compound; symmetry; theory; result
Co₂NbSc₂; #71; r2SCAN+SOC; "scandium orbital moment m_orb for the [1 0 0.07] spin direction -0.004 μ_B; cobalt orbital moment m_orb for the [1 0 0.07] spin direction 0.032 μ_B; scandium orbital moment m_orb for the [−0.36 0 1] spin direction -0.001 μ_B; cobalt orbital moment m_orb for the [−0.36 0 1] spin direction 0.022 μ_B"
RhBaAsO₆; #149; r2SCAN+SOC; "rhodium orbital moment m_orb for the [−0.02 0 1] spin direction 0.008 μ_B; rhodium orbital moment m_orb for the [1 0 0.01] spin direction 0.051 μ_B; oxygen orbital moment m_orb for the [1 0 0.01] spin direction 0.005 μ_B"
MoCrF₆; #148; r2SCAN+SOC; "chromium orbital moment m_orb for the [0.40 1 0] spin direction -0.024 μ_B; molybdenum orbital moment m_orb for the [0.40 1 0] spin direction -0.075 μ_B"
Pt₂Pd₆Ni; #12; r2SCAN+SOC; "nickel orbital moment m_orb for the [−0.95 0 1] spin direction 0.073 μ_B; platinum orbital moment m_orb for the [−0.95 0 1] spin direction 0.114 μ_B; m_orb(Ni) for M ∥ b 0.085 μ_B; m_orb(Pt) for M ∥ b 0.102 μ_B"
AlFe₆Zr₅; #71; r2SCAN+SOC; "m_orb(Al) for M ∥ b -0.004 μ_B; orbital moment of Al for c-axis magnetisation -0.003 μ_B"
Ti6MnAl2; P-62m; r2SCAN+SOC; "orbital moment of Mn for c-axis magnetisation 0.009 μ_B; orbital magnetic moment of manganese with spins along [210] 0.006 μ_B"
Fe₂Sc₂CP₂; #12; r2SCAN+SOC; "iron orbital moment m_orb for the [1 0.93 0.06] spin direction 0.027 μ_B; iron orbital moment m_orb for the [−0.18 1 −0.16] spin direction 0.016 μ_B"
CaRh2O6; P-31m; r2SCAN+SOC; "orbital magnetic moment of oxygen with spins along [120] 0.009 μ_B; rhodium orbital moment m_orb for the [0.55 0 1] spin direction 0.030 μ_B; oxygen orbital moment m_orb for the [0.55 0 1] spin direction 0.011 μ_B"
MnHg₂Cs₃Cl₉; #166; r2SCAN+SOC; "manganese orbital moment m_orb for the [0.03 0.07 1] spin direction 0.005 μ_B; m_orb(Mn) for M ∥ a 0.004 μ_B"
Al₅CoMn; #123; r2SCAN+SOC; "orbital moment of Mn for c-axis magnetisation 0.015 μ_B; m_orb(Mn) for M ∥ a 0.013 μ_B"
MnVTi; #74; r2SCAN+SOC; "m_orb(Mn) for M ∥ a 0.004 μ_B; m_orb(Ti) for M ∥ b -0.008 μ_B; m_orb(Mn) for M ∥ b 0.007 μ_B"
Ni4Rh3Cu; I4/mmm; r2SCAN+SOC; orbital moment of Cu for c-axis magnetisation 0.005 μ_B
Lu2CoAl3; P63/mmc; r2SCAN+SOC; orbital magnetic moment of lutetium with spins along [120] -0.006 μ_B
KRuF6; R-3m; r2SCAN+SOC; "orbital moment of Ru for c-axis magnetisation -0.026 μ_B; m_orb(Ru) for M ∥ a -0.029 μ_B"
Ga₂Ru₄MnCr; #123; r2SCAN+SOC; "m_orb(Cr) for M ∥ a -0.001 μ_B; m_orb(Mn) for M ∥ a 0.024 μ_B; m_orb(Ru) for M ∥ a 0.010 μ_B; orbital moment of Cr for c-axis magnetisation 0.003 μ_B; orbital moment of Mn for c-axis magnetisation 0.027 μ_B; orbital moment of Ru for c-axis magnetisation 0.012 μ_B"
CoCrGe; #194; r2SCAN+SOC; "orbital moment of Cr for c-axis magnetisation -0.001 μ_B; m_orb(Cr) for M ∥ a -0.004 μ_B"
Pd₉Fe₂Hf; #123; r2SCAN+SOC; m_orb(Fe) for M ∥ a 0.069 μ_B
Na3FeO3; P21/c; r2SCAN+SOC; "m_orb(Fe) for M ∥ b 0.016 μ_B; orbital magnetic moment of iron with spins along [301] 0.016 μ_B"
Hf3Mn2Rh; P4/mmm; r2SCAN+SOC; m_orb(Mn) for M ∥ a 0.012 μ_B
Co₂MgGe; #225; r2SCAN+SOC; orbital moment of Co for c-axis magnetisation 0.042 μ_B
PtNi₂Co; #119; r2SCAN+SOC; orbital moment of Pt for c-axis magnetisation 0.112 μ_B
PtCoSc₂; #123; r2SCAN+SOC; m_orb(Sc) for M ∥ a -0.009 μ_B
YMg14Mn; P-6m2; r2SCAN+SOC; "orbital moment of Mn for c-axis magnetisation 0.014 μ_B; m_orb(Y) for M ∥ a -0.005 μ_B; m_orb(Mn) for M ∥ a 0.013 μ_B"
NiFe₃; #10; r2SCAN+SOC; nickel orbital moment m_orb for the [1 0 −0.07] spin direction 0.065 μ_B
AlPtFeHf; #216; r2SCAN+SOC; "orbital moment of Fe for c-axis magnetisation 0.030 μ_B; m_orb(Fe) for M ∥ a 0.030 μ_B; m_orb(Pt) for M ∥ a 0.008 μ_B"
RuAlO₄; #14; r2SCAN+SOC; "m_orb(Ru) for M ∥ b -0.010 μ_B; ruthenium orbital moment m_orb for the [−0.77 0 1] spin direction -0.010 μ_B"
CsMoS₂O₈; #147; r2SCAN+SOC; "orbital moment of Mo for c-axis magnetisation -0.067 μ_B; m_orb(Mo) for M ∥ a -0.070 μ_B"
GaPd₆Fe; #123; r2SCAN+SOC; "orbital moment of Fe for c-axis magnetisation 0.054 μ_B; m_orb(Fe) for M ∥ a 0.056 μ_B"
Ga₃Fe₂La; #63; r2SCAN+SOC; m_orb(Fe) for M ∥ a 0.058 μ_B
GaFeF₆; #148; r2SCAN+SOC; "iron orbital moment m_orb for the [0.03 1 0] spin direction 0.011 μ_B; iron orbital moment m_orb for the [1 0.47 0.35] spin direction 0.011 μ_B"
Ga₂ZnPt₄Fe; #123; r2SCAN+SOC; "orbital moment of Fe for c-axis magnetisation 0.014 μ_B; m_orb(Fe) for M ∥ a 0.067 μ_B"
PtCo₅; #65; r2SCAN+SOC; "m_orb(Pt) for M ∥ a 0.099 μ_B; orbital moment of Pt for c-axis magnetisation 0.099 μ_B"